Task: estimate the r2SCAN molecular dynamics result for one impact of a neutral 25 eV Ne atom on dimerized Si(100) (2×1) with a single Cl chemisorbed on every dimer atom (incident along the normal, aimed at a point 0.1 Å from the highest Si atom, on a line that passes 0.75 Å from Cl 1.9 Å above the top and 0.10 Å from Si at the top, slab at 0 K) (remark: one trajectory, not a mean).
Answer: greatest depth of the Ne (below the host's highest atom, negative above it) -2.14 Å, closest approach of the projectile to any Cl atom 1.40 Å, closest approach of the projectile to any Si atom 2.32 Å, greatest recoil energy of any of the slab's Si atoms 1.36 eV and greatest recoil energy of any of the slab's Cl atoms 11.98 eV